Calculated properties

* C10H12O8 [P-1], at 3 GPa: HSE06+D3(BJ) calculated smallest valence-to-conduction band gap at the same k-point 4.549 eV